Calculated properties

HfNbAlC (space group P63mc) by PW91 (remark: doubtful: it includes the strain energy of another functional's geometry) => energy difference ΔE with respect to the P-3m1 arrangement having 0% dissimilar-atom pairs -20.66 meV atom⁻¹
AlVHfC (space group P-3m1, no. 164), 25% unlike-species pairs, P-3m1 ordering by LDA (VWN) (remark: doubtful: it includes the strain energy of another functional's geometry) => energy difference ΔE with respect to the P-3m1 arrangement having 0% dissimilar-atom pairs 8.989 meV atom⁻¹
AlTaHfC (space group P6<sub>3</sub>mc, no. 186) by PBEsol (remark: doubtful: it includes the strain energy of another functional's geometry) => energy difference ΔE with respect to the P-3m1 arrangement having 0% dissimilar-atom pairs -38.82 meV atom⁻¹
AlTaTiC (space group P-6m2, no. 187) by WC (remark: doubtful: it includes the strain energy of another functional's geometry) => energy difference ΔE with respect to the P-3m1 arrangement having 0% dissimilar-atom pairs 4.373 meV atom⁻¹
CrWTaC (space group P-6m2, no. 187) by WC (remark: doubtful: it includes the strain energy of another functional's geometry) => energy difference ΔE with respect to the P-3m1 arrangement having 0% dissimilar-atom pairs -1.850 meV atom⁻¹
AlNbTiC (space group P-3m1, no. 164), 17% unlike-species pairs, P-3m1 ordering by PET-MAD-S 1.6 (machine-learned potential) => energy difference ΔE with respect to the P-3m1 arrangement having 0% dissimilar-atom pairs -15.02 meV atom⁻¹